Calculated properties

With HSE06-D3(BJ)//r2SCAN+rVV10 with a CCSD(T) cluster correction, we obtain for the reaction O-H* + SiH3Me → O-SiH2Me* + H2 (first ligand exchange) on α-cristobalite SiO2(101) with a single-silanol density of 4.9 nm⁻² (1.63 nm² surface cell) (remark: not checked against measurements) an E_ads before reaction (negative = bound) of -0.35 eV, a reaction energy with reactants and products at infinite separation of -1.03 eV, a ΔE_rxn from separated reactants to products still adsorbed on the surface of -1.08 eV and a desorption energy of the gaseous byproduct of 0.05 eV.